Computed values

compound	symmetry	case	functional	remark	result
Mo3S7TeW	P3m1	-	GFN1-xTB (tight binding)	-	hole mass (harmonic mean over directions) 0.951 m_e
Mg6S4SeTe	R3	-	PBE+D3	-	hole mass (harmonic mean over directions) 0.751 m_e
B3Ga4P7	Cm	-1.5% [001] uniaxial strain	PBEsol	doubtful	hole mass (harmonic mean over directions) 0.263 m_e
CdO5Se2	C2/c	-	PBE+D3(BJ)	doubtful	hole mass (harmonic mean over directions) 1.699 m_e
tantala	Pbam	sheared by +3.6% between the [100] and [010] axes	mBJ	doubtful	hole mass (harmonic mean over directions) 7.672 m_e
CdZnSSe	P3m1	-	PBEsol	-	hole mass (harmonic mean over directions) 0.294 m_e
BaSnP2O8	C2/m	-4.5% uniaxial strain along [010], other dimensions held	PBE	doubtful	hole mass (harmonic mean over directions) 2.159 m_e
Mg3SiGe2N6	C2/m	-	r²SCAN	doubtful	hole mass (harmonic mean over directions) 0.692 m_e
yttrium niobate	I-4m2	-	revTPSS	-	hole mass (harmonic mean over directions) 2.882 m_e
O9Pb3Ti2Zr	Cmmm	at 8 GPa	r2SCAN+rVV10	-	hole mass (harmonic mean over directions) 0.460 m_e
ordered In0.5Ga0.5Se	P3m1	-0.75% equibiaxial strain in (0001)	PBE+D3(BJ)	-	hole mass (harmonic mean over directions) 0.200 m_e; energy relative to the unstrained cell 1.022 meV/atom; mean in-plane stress, positive in tension -0.709 GPa
AlAsBN	P3m1	-	PBEsol	-	hole mass (harmonic mean over directions) 0.315 m_e; shear modulus (Hill average) 102.1 GPa; Young's modulus (Hill average) 250.5 GPa; elastic constant C11 335.1 GPa; elastic constant C12 78.07 GPa